compound	system	method	remark	result
a (001) superlattice of perovskite SrTiO3 and LaAlO3	3 and 1 cation planes in turn, stress-free, space group P4bm, pseudocubic axes a ≤ b	PBEsol on r²SCAN+rVV10 geometries	not checked against measurements	avg. Sr Born effective charge (BEC, aa component) 2.53 e; mean Born effective charge Z*bb of Sr 2.53 e; mean Z*cc(Sr) 2.69 e; avg. La Born effective charge (BEC, aa component) 4.34 e; mean Born effective charge Z*bb of La 4.34 e; mean Z*cc(La) 4.16 e
perovskite SrTiO3 with 1 Mg_Ti and 2 Ta_Ti substitutions in 4 formula units	lowest-energy configuration found, zero stress, space group P-1, pseudocubic axes with a ≤ b ≤ c	PBEsol on r²SCAN+rVV10 geometries	not checked against measurements; its symmetry isn't settled	avg. Sr Born effective charge (BEC, aa component) 2.51 e; mean Born effective charge Z*bb of Sr 2.55 e; mean Z*cc(Sr) 2.64 e; avg. Ta Born effective charge (BEC, aa component) 6.87 e; mean Born effective charge Z*bb of Ta 6.74 e; mean Z*cc(Ta) 6.91 e
Sr2TiO4 member of the Ruddlesden-Popper homologous series	(001) film clamped to the lattice of SrVO3, space group I4/mmm, the ideal Ruddlesden-Popper cell's axes a ≤ b	PBEsol on r²SCAN+rVV10 geometries	not checked against measurements	avg. Sr Born effective charge (BEC, aa component) 2.40 e; mean Born effective charge Z*bb of Sr 2.40 e; mean Z*cc(Sr) 2.69 e; avg. Ti Born effective charge (BEC, aa component) 7.20 e; mean Born effective charge Z*bb of Ti 7.20 e; mean Z*cc(Ti) 4.99 e
SrTiO3 perovskite (2 In_Ti + 1 O vacancy per 8 f.u.)	stress-free P1 cell, most stable ordering found, pseudocubic frame with a ≤ b ≤ c	PBEsol on r²SCAN+rVV10 geometries	not checked against measurements	avg. Sr Born effective charge (BEC, aa component) 2.46 e; mean Born effective charge Z*bb of Sr 2.58 e; mean Z*cc(Sr) 2.54 e; avg. In Born effective charge (BEC, aa component) 3.89 e; mean Born effective charge Z*bb of In 3.29 e; mean Z*cc(In) 4.18 e
a (111) superlattice of perovskite SrTiO3 and LaAlO3	1 and 1 cation planes in turn, stress-free, space group I-4, pseudocubic axes a ≤ b ≤ c	PBEsol on r²SCAN+rVV10 geometries	not checked against measurements; its symmetry isn't settled	avg. Sr Born effective charge (BEC, aa component) 2.53 e; mean Born effective charge Z*bb of Sr 2.53 e; mean Z*cc(Sr) 2.63 e; avg. La Born effective charge (BEC, aa component) 4.37 e; mean Born effective charge Z*bb of La 4.37 e; mean Z*cc(La) 4.57 e
SrTiO3 perovskite (2 Ga_Ti + 1 O vacancy per 8 f.u.)	lowest arrangement found, stress-free, space group Pmm2, pseudocubic axes a ≤ b ≤ c	PBEsol on r²SCAN+rVV10 geometries	not checked against measurements; its symmetry isn't settled	avg. Sr Born effective charge (BEC, aa component) 2.49 e; mean Born effective charge Z*bb of Sr 2.49 e; mean Z*cc(Sr) 2.60 e; avg. Ti Born effective charge (BEC, aa component) 6.76 e; mean Born effective charge Z*bb of Ti 6.76 e; mean Z*cc(Ti) 7.19 e
a (111) superlattice of perovskite SrTiO3 and LaScO3	3 and 1 cation planes in turn, stress-free, space group P1, pseudocubic axes a ≤ b ≤ c	PBEsol on r²SCAN+rVV10 geometries	not checked against measurements; its symmetry isn't settled	avg. Sr Born effective charge (BEC, aa component) 2.49 e; mean Born effective charge Z*bb of Sr 2.55 e; mean Z*cc(Sr) 2.57 e; avg. La Born effective charge (BEC, aa component) 4.15 e; mean Born effective charge Z*bb of La 4.30 e; mean Z*cc(La) 4.32 e
SrZrO3 crystallized in a perovskite lattice	biaxially strained (001) film, ε = -2%, space group P21/m, pseudo-cubic frame with a ≤ b	PBEsol on r²SCAN+rVV10 geometries	not checked against measurements	avg. Sr Born effective charge (BEC, aa component) 2.48 e; mean Born effective charge Z*bb of Sr 2.43 e; mean Z*cc(Sr) 2.57 e; avg. Zr Born effective charge (BEC, aa component) 5.99 e; mean Born effective charge Z*bb of Zr 6.00 e; mean Z*cc(Zr) 5.79 e
(001)-oriented SrTiO3/BaZrO3 perovskite superlattice	3 and 1 cation planes in turn, stress-free, space group Pc, pseudocubic axes a ≤ b	PBEsol on r²SCAN+rVV10 geometries	not checked against measurements	avg. Sr Born effective charge (BEC, aa component) 2.56 e; mean Born effective charge Z*bb of Sr 2.56 e; mean Z*cc(Sr) 2.53 e; avg. Ba Born effective charge (BEC, aa component) 2.73 e; mean Born effective charge Z*bb of Ba 2.73 e; mean Z*cc(Ba) 2.91 e
perovskite SrHfO3 with 1 Al_Hf and 1 Ta_Hf substitutions in 8 formula units	lowest-energy configuration found, zero stress, space group P-1, pseudocubic axes with a ≤ b ≤ c	PBEsol on r²SCAN+rVV10 geometries	not checked against measurements	avg. Sr Born effective charge (BEC, aa component) 2.55 e; mean Born effective charge Z*bb of Sr 2.55 e; mean Z*cc(Sr) 2.53 e; avg. Hf Born effective charge (BEC, aa component) 5.67 e; mean Born effective charge Z*bb of Hf 5.67 e; mean Z*cc(Hf) 5.75 e
Sr-substituted rocksalt MgO (8 Sr_Mg per 16-f.u. cell)	SG P1, 1 SQS cell, unstressed, pc axes a ≤ b ≤ c	PBEsol on r²SCAN+rVV10 geometries	not checked against measurements	avg. Sr Born effective charge (BEC, aa component) 2.41 e; mean Born effective charge Z*bb of Sr 2.41 e; mean Z*cc(Sr) 2.39 e; avg. Mg Born effective charge (BEC, aa component) 1.97 e; mean Born effective charge Z*bb of Mg 1.97 e; mean Z*cc(Mg) 1.92 e
Ca-alloyed RP Sr2TiO4 (1 Sr → Ca per 4 f.u.)	stress-free, space group Cm, the ideal Ruddlesden-Popper cell's axes a ≤ b	PBEsol on r²SCAN+rVV10 geometries	not checked against measurements	avg. Sr Born effective charge (BEC, aa component) 2.37 e; mean Born effective charge Z*bb of Sr 2.37 e; mean Z*cc(Sr) 2.72 e; avg. Ca Born effective charge (BEC, aa component) 2.38 e; mean Born effective charge Z*bb of Ca 2.36 e; mean Z*cc(Ca) 2.68 e
perovskite SrTiO3 with 1 N_O and 1 F_O substitutions in 8 formula units	stress-free P1 cell, most stable ordering found, pseudocubic frame with a ≤ b ≤ c	PBEsol on r²SCAN+rVV10 geometries	not checked against measurements; its symmetry isn't settled	avg. Sr Born effective charge (BEC, aa component) 2.52 e; mean Born effective charge Z*bb of Sr 2.52 e; mean Z*cc(Sr) 2.60 e; avg. Ti Born effective charge (BEC, aa component) 7.00 e; mean Born effective charge Z*bb of Ti 7.01 e; mean Z*cc(Ti) 6.42 e
perovskite SrTiO3 with 1 Zr for Ti in 4 formula units	(001) film clamped to the lattice of SrVO3, space group P4, pseudocubic axes a ≤ b	PBEsol on r²SCAN+rVV10 geometries	not checked against measurements; for one orientation of the dopants	avg. Sr Born effective charge (BEC, aa component) 2.46 e; mean Born effective charge Z*bb of Sr 2.46 e; mean Z*cc(Sr) 2.68 e; avg. Zr Born effective charge (BEC, aa component) 6.52 e; mean Born effective charge Z*bb of Zr 6.52 e; mean Z*cc(Zr) 6.08 e
perovskite SrTiO3 with 2 Y for Ti and 1 O vacancy in 4 formula units	lowest arrangement found, stress-free, space group Pm, pseudocubic axes a ≤ b ≤ c	PBEsol on r²SCAN+rVV10 geometries	not checked against measurements	avg. Sr Born effective charge (BEC, aa component) 2.28 e; mean Born effective charge Z*bb of Sr 2.54 e; mean Z*cc(Sr) 2.57 e; avg. Ti Born effective charge (BEC, aa component) 5.30 e; mean Born effective charge Z*bb of Ti 5.33 e; mean Z*cc(Ti) 3.46 e
perovskite-type SrTiO3 in which aluminum replaces 1 of the titanium atoms and fluorine replaces 1 of the oxygen atoms in 4 formula units	stress-free P4 cell, most stable ordering found, pseudocubic frame with a ≤ b ≤ c	PBEsol on r²SCAN+rVV10 geometries	not checked against measurements	avg. Sr Born effective charge (BEC, aa component) 2.51 e; mean Born effective charge Z*bb of Sr 2.51 e; mean Z*cc(Sr) 2.68 e; avg. Ti Born effective charge (BEC, aa component) 6.52 e; mean Born effective charge Z*bb of Ti 6.52 e; mean Z*cc(Ti) 5.94 e